{"compound": "BiSnSbO₆", "space_group": "P-31c", "system": "Si_Sb, at the defect's most favorable μ limit", "method": "r2SCAN with HSE06 band edges", "remark": "further charges may be stable", "formation energy ΔEf with the Fermi level at the center of the bandgap [eV]": 1.28}
{"compound": "La2Zr2O7", "space_group": "Fd-3m", "system": "Zr vacancy", "method": "r2SCAN with HSE06 band edges", "(4+/3+) charge transition level above the VBM [eV]": 0.94, "(4+/3+) charge transition level below the CBM [eV]": 4.67, "(3+/1+) charge transition level above the VBM [eV]": 1.28, "(3+/1+) charge transition level below the CBM [eV]": 4.33}
{"compound": "BaSr₂O₃", "space_group": "Immm", "system": "Hᵢ, at the defect's most favorable μ limit", "method": "r2SCAN with HSE06 band edges", "formation energy ΔEf with the Fermi level at the center of the bandgap [eV]": 0.82}
{"compound": "ZnSnSb₂(100) (I-42d) on CuInTe₂(001) (I-42d), lattice match 2", "method": "r2SCAN+rVV10 with HSE06 band edges", "remark": "not checked against measurements", "hole barrier from the film into the substrate [eV]": 0.16, "electron barrier from the substrate into the film [eV]": -0.31}
{"compound": "Ge₃As₂Te₆", "space_group": "R3m", "system": "electron transport", "method": "HSE06 with spin–orbit coupling", "thermopower at 600 K for a doping level of 1e+20 cm⁻³ [μV K⁻¹]": 6, "thermopower at 600 K for a doping level of 1e+21 cm⁻³ [μV K⁻¹]": -51}
{"compound": "Zn₂FeAl₃O₈", "space_group": "R-3m", "method": "r2SCAN with spin–orbit coupling", "local orbital moment on Fe for spin quantisation along the c axis [μB]": 0.015, "orbital magnetic moment of iron with spins along the a axis [μB]": 0.015}
{"compound": "hexagonal GST225", "space_group": "P-3m1", "system": "holes in the valence band", "method": "r2SCAN with spin–orbit coupling", "remark": "The undoped crystal's own electrons and holes change the coefficient by 10 μV/K or more up to 10¹⁸ per cm³ at 300 K, up to 10¹⁹ at 600 K and up to 10²⁰ at 900 K, and the second set's often at heavier doping and lower temperature too. Those values hang on the gap, and on giving electrons and holes the same relaxation time. r2SCAN usually makes a gap too narrow. HSE06 gives these bands a gap of 0.25 eV", "thermopower at 300 K for a doping level of 1e+21 cm⁻³ [μV K⁻¹]": 33}
{"compound": "CoIrAl2", "space_group": "Fm-3m", "method": "r2SCAN with spin–orbit coupling", "magnetic anisotropy constant K [MJ/m³]": -10.0, "magnetocrystalline anisotropy energy [meV per magnetic atom]": -3.2}
{"compound": "MnCo₂Al₄", "space_group": "R-3m", "method": "r2SCAN with spin–orbit coupling", "magnetic anisotropy constant K [MJ/m³]": -0.18, "magnetocrystalline anisotropy energy [meV per magnetic atom]": -0.10}
{"compound": "HgCd2O3", "space_group": "R-3m", "system": "interstitial Hg, in equilibrium with the phases into which the crystal would decompose", "method": "r2SCAN with HSE06 band edges", "remark": "further charges may be stable", "formation energy ΔEf with the Fermi level at the center of the bandgap [eV]": 1.92}
{"compound": "I-42d CdGeAs2(101) on I-42d AgAlSe2(101), fit 2", "method": "r2SCAN+rVV10", "remark": "this method missed its lab check", "hole barrier from the film into the substrate [eV]": 0.50}
{"compound": "TaN(10-10) (P-62m) on InSe(0001) (P6₃/mmc)", "method": "r2SCAN+rVV10", "remark": "this method failed a lab check: work of separation", "W_sep [J/m^2]": 1.10}
{"compound": "K₃Be₂F₈", "space_group": "R-3m", "method": "DFT (r2SCAN)", "spin stiffness D [meV Å²]": 188, "A_exch [pJ/m]": 0.42}
{"compound": "ordered GaSb₀.₅P₀.₅", "space_group": "I-42d", "system": "Sb_Ga", "method": "DD-RSH-CAM", "remark": "further charges may be stable", "(2+/1+) charge transition level above the VBM [eV]": 0.58, "(2+/1+) charge transition level below the CBM [eV]": 1.05, "(1+/0) charge transition level above the VBM [eV]": 0.82, "(1+/0) charge transition level below the CBM [eV]": 0.82, "(0/2-) charge transition level above the VBM [eV]": 1.61, "(0/2-) charge transition level below the CBM [eV]": 0.03}
{"compound": "Ba₁₃Au₂", "space_group": "P-1", "method": "DFT (r2SCAN)", "principal EFG component Vzz at the Au site [×10²¹ V/m²]": -4.42, "asymmetry parameter η of the Au EFG tensor": 0.83, "magnitude of CQ(Au) [MHz]": 58.5, "maximum gold nuclear quadrupole resonance (NQR) frequency [MHz]": 32.4}
{"compound": "Rb6Cl5", "space_group": "C2/m", "method": "r2SCAN+rVV10", "volume per atom [Å3/atom]": 39}
{"compound": "K₃Ho₃NpS₈", "space_group": "R-3m", "method": "r2SCAN+rVV10", "remark": "4f levels left out", "SOC-corrected formation energy [eV per atom]": -2.120}
{"compound": "Ca₂Ni₁₅Cu₂", "space_group": "R-3m", "method": "r2SCAN with spin–orbit coupling", "local orbital moment on Ca for spin quantisation along the c axis [μB]": -0.002, "orbital magnetic moment of calcium with spins along the a axis [μB]": -0.001}
{"compound": "CaH₂P₂O₇ (calcium dihydrogen pyrophosphate)", "space_group": "C2/c", "system": "evaluated at temperature T = 600 K", "method": "DFT (r2SCAN)", "lattice thermal conductivity κL of an individual 100 nm crystallite along the a axis [W/(m K)]": 2.1, "b-axis κph within one 100 nm crystallite [W/(m K)]": 2.1, "grain-interior phonon thermal conductivity parallel to c at 100 nm grain size [W/(m K)]": 1.7}
{"compound": "Y₂AuO₂", "space_group": "I4/mmm", "system": "197Au nuclear gamma resonance (NGR) spectrum", "method": "DFT (r2SCAN)", "Au quadrupole splitting [mm/s]": 3.82, "principal EFG component Vzz at the Au site [×10²¹ V/m²]": 36.0, "asymmetry parameter η of the Au EFG tensor": 0.00}
{"compound": "Ca₂LaPt", "space_group": "Pnma", "method": "DFT (r2SCAN)", "magnitude of CQ(La) [MHz]": 31.5, "maximum lanthanum nuclear quadrupole resonance (NQR) frequency [MHz]": 6.48, "principal EFG component Vzz at the Pt site [×10²¹ V/m²]": -22.5, "asymmetry parameter η of the Pt EFG tensor": 0.84}
{"compound": "MgPd₆Au₂", "space_group": "P4₂/mnm", "method": "DFT (r2SCAN)", "principal EFG component Vzz at the Au site [×10²¹ V/m²]": -6.53, "asymmetry parameter η of the Au EFG tensor": 0.22}
{"compound": "natroxalate (sodium ethanedioate)", "system": "holes in the valence band", "method": "HSE06 with spin–orbit coupling", "(PF/τ)_max (600 K) [×10¹⁰ W/(m K² s)]": 29, "(PF/τ)_max (900 K) [×10¹⁰ W/(m K² s)]": 26}
{"compound": "Mg₈PdAu₂", "space_group": "C2/m", "system": "197Au nuclear gamma resonance (NGR) spectrum", "method": "DFT (r2SCAN)", "Au quadrupole splitting [mm/s]": 1.06, "principal EFG component Vzz at the Au site [×10²¹ V/m²]": 8.95, "asymmetry parameter η of the Au EFG tensor": 0.85}